Ag₃LiK₄Se₄ (space group I4̄2m)
functional: PET-MAD-S 1.6 (machine-learned potential)
bulk modulus B0: 28 GPa

Hg₃CdSTe₃ (space group Amm2)
functional: DFT (PBEsol)
bulk modulus B0: 45 GPa

Ga₂BN₂P (space group Imm2)
functional: SevenNet-0 (machine-learned potential)
bulk modulus B0: 108 GPa

Ga₂AgNaTe₄ (space group I4̄)
functional: r2SCAN meta-GGA
bulk modulus B0: 36 GPa

KCrTe2 (space group R-3m)
functional: DFT (PBEsol)
bulk modulus B0: 37 GPa

Tl₂PdF₆ (space group P3̄m1)
functional: DFT (PBEsol)
bulk modulus B0: 28 GPa

Sr5N2SeS (space group Cm)
functional: r2SCAN meta-GGA
bulk modulus B0: 49 GPa

ScAgF4 (space group P21/c)
functional: PET-MAD-S 1.6 (machine-learned potential)
bulk modulus B0: 34 GPa

AlCrIn₂O₆ (space group R3)
functional: SevenNet-l3i5 (machine-learned potential)
bulk modulus B0: 170 GPa

NiCo₅PdPt₅ (space group Cm)
functional: EAM (force field)
bulk modulus B0: 228 GPa

SnMoO4 (space group I41md)
functional: PET-OMat-S (machine-learned potential)
remark: not the ground state
bulk modulus B0: 194 GPa

BiIn₆Sb₂Se₃ (space group C2/m)
functional: DFT (PBEsol)
bulk modulus B0: 57 GPa